Calculated properties

BiLi2NbO6 [P4/m], pressurized to 4 GPa by rVV10 (remark: doubtful: the gap is so narrow that the bands may be crossed or inverted) → theoretical lowest direct band-gap energy E_dir 0.349 eV
MgW [Cmmm] by PET-OMat-S (machine-learned potential) (remark: without LO-TO splitting) → highest optical phonon frequency at Γ 287 cm^-1
tungsten trisulfide [P4/nmm] by GFN1-xTB (tight binding) (remark: doubtful: it relaxed to a cell whose proportions differ from the given one's by over 8%) → volume 26.9 A^3/atom
tetragonal silver gallium sulfide, biaxial ε_∥ = +2%, (001) plane by HSE06@PBE → theoretical lowest direct band-gap energy E_dir 2.013 eV [lab value: unstrained AgGaS2 (chalcopyrite, I-42d): band gap = 2.76 eV]